compound	space group	case	theory	remark	result
an O vacancy near the interface of amorphous HfO2 on amorphous In3GaZn2O8	-	1.4 Å into the amorphous HfO2 from interface 2, total charge +1, reaction: H in the O vacancy → the vacancy + H on a nearby anion	HSE06 + transition-state theory with a kT/h prefactor	one path at one site in one model; not checked against measurements	log10 k_f (k_f in s⁻¹, ZPE-corrected) at 125 °C -1.8; log10 k_f (k_f in s⁻¹, ZPE-corrected) at 400 °C 4.5; log10(k_reverse [s⁻¹]) at 125 °C, incl. ZPE 2.8; log10(k_reverse [s⁻¹]) at 400 °C, incl. ZPE 7.1
gas-phase ion-pair formation e⁻ + GaMe2(SiMe3) → GaMe2⁺ + SiMe3⁻ + e⁻	-	-	PBE0-D3(BJ)//ωB97X-D3(BJ)	not checked against measurements	0 K thermochemical threshold energy 8.04 eV
hydroxylated bixbyite In2O3(111), with 3.4 bridging OH per nm², after replacing 2.3 OH per nm² by F	-	reaction OH(surface) + 1/2 F2(g) → F(surface) + 1/2 O2(g) + 1/2 H2(g), 1.78 nm² cell	HSE06//r2SCAN+rVV10	not checked against measurements	ΔE_r averaged over coverage from 0 to this value -0.68 eV
gaseous SnH2(thf)	-	thf: tetrahydrofuran	PBE0-D3(BJ)	-	dipole moment 4.44 D; highest occupied molecular orbital (HOMO) energy -5.66 eV; theoretical ε_LUMO − ε_HOMO 4.67 eV; vibrational zero-point energy 342.9 kJ mol⁻¹; standard molar entropy S°_m(298 K) 396 J/(mol K); harmonic wavenumber of the strongest infrared band 1659 cm-1
rutile IrO2	-	-	RPBE	not checked against measurements	total Fermi surface area, summed over both spins 24.8 Å⁻²; Fermi velocity averaged over the Fermi surface 3.45 ×10⁵ m/s; electronic density of states at the Fermi energy, N(E_F) 0.516 states/(eV atom)
gas-phase dissociation Nb(NEt2)3⁺ (rearranged) → Nb(NEt2)2⁺ (rearranged) + NEt2	-	-	ωB97M-V//ωB97X-D3(BJ)	not checked against measurements	E_diss at 0 K 3.92 eV
Y adatom on a free-standing 1H-MoS2 monolayer with two neighbouring V_S2 column vacancies, top and bottom S missing in each	-	-	rev-vdW-DF2 on r2SCAN+rVV10 geometries	the same calculation in r2SCAN+rVV10 missed its lab check; a lower state that displaces an atom of the sheet isn't counted	adsorption energy at the most stable site, relative to the isolated atom (positive = bound) 5.86 eV; energy at the most stable site relative to an adatom on the pristine sheet -3.32 eV
AlAu	P2_1/m	0.2 at.% excess Au, cell with β = 92°	PBEsol + transition-state theory with r2SCAN vibrations	the same calculation in r2SCAN missed its lab check on diffusion in compounds; a lower path may exist	Arrhenius activation energy at 300 °C of the net-transport (not tracer) diffusivity of whole formula units (across (001)) 1.42 eV; log10 of the net-transport (not tracer) diffusivity of whole formula units in cm²/s at 100 °C (across (001)) -23.3; log10 of the net-transport (not tracer) diffusivity of whole formula units in cm²/s at 300 °C (across (001)) -16.6; log10 of the net-transport (not tracer) diffusivity of whole formula units in cm²/s at 400 °C (across (001)) -14.8
single Ru adatom on TiN(111), with a full layer of O in the places of the next N, and H on one O in three	-	unreacted with the surface	r2SCAN+rVV10	this method missed its lab check; rests on an intact structure that is metastable against reacting with the surface; an idealized termination	adsorption energy relative to the isolated gas-phase atom (positive = exothermic) 1.71 eV
antipolar o-HfO2 (Pbca) with 12.5% of cation sites occupied by Al and 12.5% by Ta	-	stress-free, one quasi-random Hf24Al4Ta4O64 cell	r2SCAN+rVV10	-	cell volume per cation 31.81 Å3
InGaZnO4 (amorphous, quench rate = 270 K/ps)	-	Zn atom (bonded to 4 O; to 5 O without the defect; 3.49 Å from the defect) at interstitial H (charge -1; as a hydroxyl; nearest metals Ga at 2.4 Å, In at 2.6 Å, In at 2.6 Å, Zn at 3.0 Å and Ga at 3.2 Å)	r2SCAN	not checked against measurements; a learned potential made the glass; it may ionize in a larger cell; metals trap two of the electrons, and in HSE06 such forms are almost never as stable as charge +1; includes a lasting rearrangement of the glass; without the cell's charged background, about 0.2 eV higher per unit of positive charge; with the core hole its sign may differ	initial-state ΔBE(Zn 1s) vs. the Zn mean in the defect-free film 0.35 eV; initial-state contribution to the Zn 1s binding energy shift, referenced to the same atom with no defect present 0.23 eV
tetragonal rutile O2Sn	-	Zr-for-Sn substitution (Zr_Sn), neutral	HSE06	-	smallest eigenvalue of the on-site force-constant matrix of Zr 15.5 eV/Å²; intermediate principal value of the onsite force-constant tensor Φ_ii of the zirconium atom 21.5 eV/Å²; on-site force constant of Zr along the stiffest direction 28.3 eV/Å²
(21-30)-plane 180° domain wall of wz-Ga0.870Sc0.130N	-	an IDB* with a kink every 2½ cells, whose step moves those kinks, one random arrangement of 216 sites	r2SCAN+rVV10	-	unit-cell parameter a in the single-domain state 3.220 Å; c-axis lattice parameter (single domain) 5.198 Å
oxygen vacancy in amorphous gallium–zinc oxide (Ga:Zn atomic ratio 1:1)	-	162-atom sample no. 5	DD-PBE0 + transition-state theory with r2SCAN prefactors	a learned potential made the glass; not checked against measurements; the highest saddle's energy is only estimated; a lower path may be missing	activation energy for defect diffusion (charge +2, 100–400 °C) 1.55 eV; log₁₀(D₀ / cm² s⁻¹) for charge state +2, 100–400 °C -1.5
SiBr3Cl adsorbed on Si-terminated NbSi2(10-12)	-	-	r2SCAN+rVV10//rev-vdW-DF2	the same calculation in rev-vdW-DF2 missed its lab check on binding energies	free energy of adsorption with harmonic vibrational contributions at 200 °C and 10 Pa 0.80 eV; free energy of adsorption with harmonic vibrational contributions at 300 °C and 10 Pa 1.06 eV; free energy of adsorption with harmonic vibrational contributions at 400 °C and 10 Pa 1.32 eV
reactant complex of the gas-phase ligand exchange NbH3Cp2 + Al(CH3)3 → NbH2(CH3)Cp2 + AlH(CH3)2	-	singlet	r2SCAN-D4//ωB97X-D3(BJ)	not checked against measurements	enthalpy at 298 K with respect to the infinitely separated reactants -68.2 kJ mol⁻¹
amorphous In-Ga-O with In:Ga = 1:1	-	O atom (bonded to 2 In and 1 Ga at 1.85 to 2.23 Å), defect-free, quenched sample 3	LAK on r2SCAN geometries	such values missed their lab check; a learned potential made the glass	¹⁷O C_Q -4.23 MHz
clean (111) facet of Cu2O	-	ordered monolayer of the alcohol C8H18O (R-OH → RO* + H*, R = octyl, H* on a surface anion), 4.84 molecules per nm², 3 per cell	optB88-vdW on rev-vdW-DF2 geometries	not checked against measurements; a non-stoichiometric surface may be more stable; not every molecule is bonded to the surface; protons moved, so the layer isn't quite the equation's product; includes a rearrangement of the surface	energy of reaction per attached molecule starting from the unfunctionalised substrate and the gas (negative if downhill) -1.99 eV
Ti	P6_3/mmc	in tension along [10-10], other stresses relaxed	r2SCAN	in r2SCAN the structure is unstable, or nearly so, even before it's strained	small-strain Young's modulus 140 GPa
ferroelectric LiNbO3	R3c	C-for-Nb substitution (C_Nb), with the pure elements as reservoirs	HSE06	a hybrid suits this metal reservoir poorly; not checked against measurements	E_form (E_F at midgap) 6.65 eV; stable charge state q at midgap E_F -1 e; E_f(q = +3, E_F = E_VBM) 2.68 eV; E_f(q = -1, E_F = E_VBM) 9.26 eV
the second transition state in the aqueous cleavage of the Si-O bond of Si(OH)3-OAl(OH)3⁻ (a cluster model of a silicate of Al) by water	-	3 further explicit waters, in pure water, associative path; at this point: Si-O breaks	B3LYP-D4/C-PCM	-	Si-O bond distance (bond to the leaving group) 2.254 Å; imaginary frequency (absolute value) 146 cm-1
the reaction MoCp(CO)(NO)* → MoCp(NO)* + CO* on Mo(321)	-	-	optB88-vdW//rev-vdW-DF2	this method puts whole depositions too far uphill	reaction energy relative to isolated adsorbed species, without coadsorbate interactions 0.22 eV
HCl adsorbed on Cu(100), with half a layer of Cl in fourfold hollows (c(2×2))	-	coverage 0.99 per nm², intact	r2SCAN+rVV10	-	shortest Cl-H···Cl hydrogen bond length, from the adsorbate's H to the acceptor 2.49 Å; largest-magnitude change in Cl-H bond length on adsorption (signed) 0.006 Å
bare α-quartz SiO2(0001), closed by siloxane bridges	-	reaction SiMe3(NMe2) → SiMe3* + NMe2* (dissociative adsorption), 1.44 nm² cell	rev-vdW-DF2//r2SCAN+rVV10	not checked against measurements; may be largely strain	reaction energy relative to the separated reactants 2.86 eV
electron-induced ion-pair dissociation of gaseous Co(SiH3)(CO)2 into CO⁺ and Co(SiH3)(CO)⁻	-	-	CCSD(T)//ωB97X-D3(BJ)	not checked against measurements; a ground state's spin is unsure	0 K thermochemical threshold energy 13.21 eV
Si(100) slab with HCl uptake of 6.8 molecules per square nanometre, built from the bare p(2×2) surface with buckled dimers	-	reaction HCl(g) → HCl(surface, split or whole), 1.18 nm² cell	r2SCAN+rVV10	this method missed its lab check on metals; a rebuilt layer, which a real surface needn't reach	ΔE_r averaged over coverage from 0 to this value -1.91 eV; average ΔE of reaction over the coverage range from 5.1 per nm² to the present coverage -0.77 eV
hydroxylated monoclinic HfO2(001) surface (7.6 bridging OH/nm²)	-	surface O atom (bonded to 2 Hf, and to Hf of the adsorbate; 0.2 Å below the adsorbate-free surface's top heavy atom) beside the adsorbed product of the step O-H* + HfCl4 → O-HfCl3* + HCl, coverage 0.95 per nm²	r2SCAN ΔSCF on r2SCAN+rVV10 geometries	its lab check passed, but had no case like this; the product may have lower forms	oxygen 1s ionisation energy referred to the adsorbate-free surface's vacuum level after calibration against a single measured line 535.48 eV; O 1s BE shift from the substrate signal 0.18 eV; O 1s BE shift from the substrate line (initial-state part only) 0.05 eV; final-state component of the O 1s CLS (referenced to the substrate line) 0.13 eV
zinc-blende InSb	-	interstitial N (N_i)	r2SCAN+rVV10 with HSE06 band edges	a lower state may be missing; this method missed its lab check	highest stable charge state 1 e; lowest stable net charge 0.00 e
0.25 ML O(hcp)/Ru(0001)-(2×2)	-	C atom (bonded to 3 H and N; one of 8 alike) of intact adsorbed Ti(NMe2)4, coverage 0.99 per nm²	PBEsol ΔSCF on r2SCAN+rVV10 geometries	its lab check passed, but had no case like this	Fermi-referenced C 1s XPS binding energy calibrated to a single measured peak 285.13 eV
hexagonal GaN	-	interstitial H (H_i), charge -1, no free-carrier scattering, 1e20 defects/cm³, averaged over directions	HSE06 (partly with r2SCAN force constants) + T-matrix and Boltzmann transport	the same calculation in r2SCAN missed its lab check on dopants that give free carriers; the defect's scattering is probably a little low	relative lowering of the 300 K lattice thermal conductivity 34 %; Δ(1/κ) at room temperature 2.1 m K/kW
Al	Fm-3m	freestanding [100]-oriented nanowire, 1.51 nm in diameter,, 45 atoms per repeat	PBEsol on rescaled r2SCAN geometries	this method missed its lab check on elements' work functions	electron work function 4.18 eV
reaction of H2O2 with SiH(GeH3)(SiH3)2 in water to give H2O and Si(OH)(GeH3)(SiH3)2	-	undissociated molecules at 1 mol/L in pure water, no explicit solvent	ωB97M-V/SMD//B3LYP-D4	checked against only a few measurements	ΔG of reaction (25 °C) -393.1 kJ mol⁻¹; reaction energy (electronic, no ZPE or thermal corrections) -409.6 kJ mol⁻¹